We ran HSEsol on a sheet of W2S3Te (remark: doubtful) and found that its E_vac − E_CBM is 4.06 eV.